Simulation summary

an O vacancy near the interface of amorphous Al2O3 on amorphous InGaZnO4 (0.6 Å into the amorphous Al2O3 from interface 1) was studied in HSE06 (remark: one site in one model; one charge is only metastable; a lower structure may be missing; this method missed its lab check), where its transition level above valence band of amorphous InGaZnO4 (+2/0) equals 4.33 eV.
Within HSE06, an O vacancy near the interface of amorphous SiO2 on amorphous InGaZnO4 (4.3 Å into the amorphous SiO2 from interface 2, at a site bonded to 2 Si) (remark: one site in one model; one charge is only metastable; includes a wider rearrangement of the stack; not converged with the cell's size; this method missed its lab check) is found to have a transition level above valence band of amorphous InGaZnO4 (+2/+1) of 4.68 eV, a transition level below conduction band of amorphous InGaZnO4 (+2/+1) of -2.06 eV, a transition level above valence band of amorphous SiO2 (+2/+1) of 5.55 eV, a transition level below conduction band of amorphous SiO2 (+2/+1) of 1.92 eV, a transition level above valence band of amorphous InGaZnO4 (+2/0) of 2.94 eV and a transition level below conduction band of amorphous InGaZnO4 (+2/0) of -0.32 eV.